Computed values

At the r2SCAN molecular dynamics level, the recoil ejection of F from the surface of initially clean Cu(111) with 9.1 F atoms added per nm² (single trajectory, topmost F bonded to 3 Cu atoms of the slab and given 4.12 eV of kinetic energy along the outward normal, 0.66 nm² supercell, T = 0 K) shows a normal kinetic energy of the F atom at 8.55 fs of 3.22 eV, a normal kinetic energy of the F atom at 19.05 fs of 1.89 eV, a normal kinetic energy of the F atom at 33.12 fs of 1.05 eV, a normal kinetic energy of the F atom at 47.94 fs of 0.75 eV and a normal kinetic energy of the F atom at 67.54 fs of 0.60 eV.

According to r2SCAN molecular dynamics, the recoil ejection of F from the surface of initially bare cubic TaN(100), then modified (N replaced by 3 F: 2.6 per nm²) (kick along the outward normal to the F atom, which has 1 F-Ta bond to the surface and is outermost, 0.77 nm² cell at 0 K, one trajectory after a recoil of 6.487 eV) (remark: the fragment may still share charge with the slab where its flight was stopped) has a normal kinetic energy of the F atom at 6.93 fs of 4.99 eV, a normal kinetic energy of the F atom at 15.22 fs of 3.25 eV, a normal kinetic energy of the F atom at 23.66 fs of 2.25 eV, a normal kinetic energy of the F atom at 35.86 fs of 1.60 eV and a normal kinetic energy of the F atom at 49.9 fs of 1.29 eV.